HSE06 hybrid DFT run on Cd4 Mg2 S1 Te5 (space group P3m1, #156) finished: theoretical direct gap Eg,dir = 1.705 eV
CAM-B3LYP run on Mg1 Se4 Si1 Tl2 (space group I-42m, #121) finished: theoretical direct gap Eg,dir = 3.556 eV